compound & space group & case & theory & remark & energy of formation [eV/atom] \\
\hline
hexagonal S$_2$Se$_2$VW & P-6m2 & - & PBE+D3(BJ) & - & -0.8 \\
Ga2Ge2Te5 & P-3m1 & - & DFT-LDA & doubtful: it includes the strain energy of another functional's geometry & -0.1 \\
BiS$_3$Sb & - & two-dimensional crystal & DFT-LDA & doubtful: it includes the strain energy of another functional's geometry & -0.3 \\
trigonal CN$_2$Ta$_6$ & P312 & - & LAK & doubtful: it includes the strain energy of another functional's geometry & -0.8 \\